First-principles data

Calculations on BaSeF (space group C2/m, monoclinic) with r²SCAN+rVV10 yield an energy of formation of -2.95 eV/atom.
Calculations on Ga11WSe30(-121) surface (space group P1, triclinic) with r²SCAN+rVV10 (remark: may be polar) yield a surface energy of 0.23 J/m2.
With hybrid DFT (HSE06), we obtain for Sr7NiTi6Ir2O24 (space group P1) a calculated band gap of 1.47 eV.
Calculations on PrPdAu(001) surface (space group C2/m, monoclinic) with RPA, on RPBE's structures yield an adsorption energy of H in the RPA of -0.09 eV, an adsorption energy of CO in the RPA of -0.34 eV and an adsorption energy of H less that of CO in the RPA of 0.26 eV.